Simulation summary

r2SCAN meta-GGA run on Ru2Co (space group P-3m1, no. 164), Fe-for-Ru substitution, 1 in 18 finished: substitution energy = -0.14 eV